crystal, space group, case, functional, remark, result, experiment
polonium(10-10) surface, R-3m, 8.2 Å film, TASK, -, density of electronic states g(E) within roughly 0.2 eV on either side of the Fermi level 0.196 states/eV per atom, -
HfZrTi2N4, P4mm, -, LDA, doubtful: it includes the strain energy of another functional's geometry, formation energy per atom -2.1 eV/atom, -
BaLaFeNbO6, I-4, -, PBEsol, -, density of electronic states g(E) within roughly 0.4 eV on either side of the Fermi level 0.302 states/eV per atom; spin polarisation in the vicinity of the Fermi level -99.69 %; largest single-site spin moment (m_max) 3.508 μB, -
TiCrAlC(11-20) surface, P-6m2, 5.8 Å film, MACE-MPA-0 (machine-learned potential), -, specific surface energy 2.3 J/m², -
Ta5Rh, P4/mmm, "substitutional Nb on the Ta site (site 2 of 3), 1 in 20", r2SCAN, -, density of electronic states g(E) within roughly 0.4 eV on either side of the Fermi level 0.787 states/eV per atom, -
ordered Mn2Ga0.5Al2.5, C2/m, -, PBEsol, -, average volume per atom 14 Å³/atom, -
K2BaBiH, P2/m, "substitutional Rb on the Ba site, 1 in 6", MS2, doubtful: it includes the strain energy of another functional's geometry, ΔE_sub 1.1 eV, -
MgCd3AsSe2I, P1, -, PET-OMat-S (machine-learned potential), -, bulk modulus B 36 GPa, -
CoPt2Al4, C2/m, -, optPBE-vdW, -, density of electronic states g(E) within roughly 0.4 eV on either side of the Fermi level 0.245 states/eV per atom, -
CaZnSe2, Cmmm, -, HSE06, -, computed E_g 2.7 eV, -
KAgRuF6, P312, -, WC, -, largest single-site spin moment (m_max) 1.429 μB, -
La2SeSTe4, Amm2, "2D form, 1 layer", optB88-vdW, doubtful: the differences between the cells may be largely numerical noise or rounding, vacuum work function 5.2 eV, -
AlGaPbBr6, R3, -, rev-vdW-DF2, -, average volume per atom 33 Å³/atom, -
Ti2Ag, I4/mmm, "substitutional Fe on the Ag site, 1 in 9", PBEsol, -, ΔE_sub 0.6 eV, -
zinc diarsenide, Pna2_1, -, PBEsol, -, hole effective mass (harmonic mean over directions) 0.420 m₀; median energy of optical excitations 3.369 eV, "ZnAs2 (monoclinic, P21/c): hole mass = 2.45 m_e"
Mg2SeTe, P4/mmm, "(110) surface, 8.6 Å film", HSEsol, -, ionization energy 5.7 eV, -